First-principles data

At the r²SCAN level, ScRhAu2 (space group P4/mmm) shows a calculated band-gap energy of 0.00 eV.